According to RPBE on r2SCAN geometries, Ir impurity in Ni2Si (dinickel silicide) (Pnma, no. 62) (chemical potentials bounded by the elemental phases or spontaneous vacancy formation, competing compounds not considered) (remark: the same calculation in r2SCAN missed its lab check) has a Q (V_Ni mechanism, equilibrium, Ni-rich, from the most stable site) of 2.26 eV and an equilibrium activation energy Q for diffusion via Ni vacancies in the Si-rich limit, measured from its lowest-energy site of 1.48 eV.